First-principles data

compound & symmetry & system & theory & remark & result \\
\hline
MnGa2O4 & I-4 & Fe substituting for Mn, 1 in 5 & HISS & - & computed gap between filled and empty levels 2.918 eV; net spin moment of the cell 24 μB; largest spin moment on one atom 4.329 μB \\
SrMnSb2 & P4/nmm & (101) surface, 4.1 Å film & r²SCAN & not the ground state & magnetic moment 1.01 μB/atom \\
CuAg3(100) slab & No. 129 & film thickness 8.5 Å & MACE-MPA-0 (machine-learned potential) & - & surface energy 0.92 J/m2 \\
Co3Ti(0001) slab & No. 166 & film thickness 6.1 Å & MEAM (force field) & - & surface energy 2.48 J/m2 \\
Cs2AgAuCl2Br4 & I4/mmm & - & HSEsol & - & computed band gap 1.54 eV \\
La2AlSi & Amm2 & (010) surface, 9.0 Å film & HSE06 & - & density of states within about 0.2 eV of the Fermi level 0.743 states/eV per atom \\
Pd3K2Se4 & No. 70 & Pd_Se (q = 0), 36-atom host supercell & DD-RSH-CAM & - & computed widest gap near the Fermi level 1.690 eV; computed gap between filled and empty levels 1.690 eV \\
CuPdHfSi2(100) slab & No. 119 & film thickness 5.6 Å & r²SCAN & - & work function 4.66 eV \\